{"compound": "Mg₂Zn₄Se₄STe", "space_group": "P1, No. 1", "method": "DFT-HSE06", "polycrystalline longitudinal sound velocity [km s⁻¹]": 4.438, "transverse acoustic velocity vT in polycrystalline form [km s⁻¹]": 2.293, "θD from elastic constants [K]": 262.9}
{"compound": "Mo3W5", "space_group": "C2", "method": "DFT (LDA)", "density of states within about 0.2 eV of the Fermi energy [states/eV per atom]": 0.549}